Computed values

When zinc incorporated on the gallium sublattice next to germanium incorporated on the gallium sublattice (Zn$_\text{Ga}$–Ge$_\text{Ga}$) in β-gallia (C2/m) (charge +1, spin 1/2, on the Ga site with 4 O at a mean 1.84 Å and the Ga site with 4 O at a mean 1.84 Å, about C1 symmetry, nucleus: Ga with 4 O at 1.83 to 1.87 Å, 3.27 Å from the atom with the most spin) is calculated with DD-PBE0 on HSE06 geometries, the e²qQ/h for ⁶⁹Ga is 19.5 MHz and the ∫(ρ↑ − ρ↓) dV over the atom's Voronoi cell is -0.003 electrons.